First-principles data

Calculations on Sb4SeSTe4 in Pm with HSE06+D3(BJ) (remark: doubtful: the gap is so narrow that the bands may be inverted) yield a hole effective mass (harmonic mean over directions) of 0.068 mₑ. Calculations on a two-dimensional crystal of SnTeS4 in C2/m (1 layer) with r²SCAN+D3(BJ)-ATM+SOC yield a hole effective mass (harmonic mean over directions) of 0.496 mₑ. With TASK, we obtain for ZrO2 in Pbcn a hole effective mass (harmonic mean over directions) of 2.050 mₑ. With r²SCAN+rVV10, we obtain for Ca4Tl4S4BrCl3 in R3m a hole effective mass (harmonic mean over directions) of 0.668 mₑ and an alloy formation enthalpy from the R3m parent compounds CaTlSCl and CaTlSBr of 0.599 meV/atom.